Simulation summary

InAl2As2Bi in Pm (with the lattice vectors of InAl2As2Sb) was studied in SevenNet-0+D3(BJ) (machine-learned potential), where its lowest zone-centre optic mode frequency (negative when imaginary) equals 16.28 cm⁻¹.
Within r2SCAN, B2Al3P2As3 in R3m is found to have a lowest zone-centre optic mode frequency (negative when imaginary) of 61.83 cm⁻¹, an average κ_L at 300 K of 22.73 W m-1 K-1, a lattice contribution to the thermal conductivity normal to the c axis at 300 K of 27.00 W m-1 K-1 and an average κ_L at 300 K (isotopically pure) of 22.85 W m-1 K-1.
Within SevenNet-l3i5 (machine-learned potential), ZrWCoSi2 in I-4m2 (biaxially strained by +3% in the (110) plane) is found to have a lowest zone-centre optic mode frequency (negative when imaginary) of -55.64 cm⁻¹.
Within PBEsol, ZrAg5O3 in P31m is found to have a lowest zone-centre optic mode frequency (negative when imaginary) of 54.20 cm⁻¹.
Within HSE06, Be2LiGaSe4 in I-42m is found to have a lowest zone-centre optic mode frequency (negative when imaginary) of 108.4 cm⁻¹.
ordered Ga0.5Al0.5Sb in Pmc2_1 was studied in PBEsol, where its lowest zone-centre optic mode frequency (negative when imaginary) equals 37.89 cm⁻¹, its average κ_L at 300 K equals 26.77 W m-1 K-1 and its average κ_L at 300 K (isotopically pure) equals 27.28 W m-1 K-1.
Within r2SCAN, ordered RuNiGe0.5Si0.5 in P4mm is found to have a lowest zone-centre optic mode frequency (negative when imaginary) of 138.2 cm⁻¹.
EuIrCuZn in R3m was studied in r2SCAN, where its lowest zone-centre optic mode frequency (negative when imaginary) equals 62.11 cm⁻¹.
wurtzite Si0.5Ge0.5 (1 GPa) was studied in Tersoff (force field), where its lowest zone-centre optic mode frequency (negative when imaginary) equals 126.2 cm⁻¹.
InGaAl4N3P3 in Cm (-3% [100] uniaxial strain) was studied in r2SCAN, where its lowest zone-centre optic mode frequency (negative when imaginary) equals 97.25 cm⁻¹.
In4LaY in F-43m was studied in PBEsol, where its lowest zone-centre optic mode frequency (negative when imaginary) equals 35.45 cm⁻¹.
KLi2BiS4 in I-42m was studied in r2SCAN, where its lowest zone-centre optic mode frequency (negative when imaginary) equals 86.56 cm⁻¹, its average high-frequency dielectric constant equals 5.034 and its polarization-averaged long-wavelength refractive index equals 2.244.